Calculated properties

PBEsol run on Ba-I, under biaxial strain of +3% in the (001) plane finished: in-plane ρλ product = 23.71 10⁻¹⁶ Ω m², c-axis resistivity–mean free path product = 25.27 10⁻¹⁶ Ω m², total energy per atom referenced to zero strain = 3.827 meV/atom, average in-plane normal stress (+ tensile, − compressive) = 0.346 GPa
HSE06 run on CuAlGaS₃Br in Cm (remark: doubtful: it includes the strain energy of another functional's geometry) finished: alloy formation enthalpy from the Cm parent compounds CuGa₂S₃Br and CuAl₂S₃Br = -2.274 meV/atom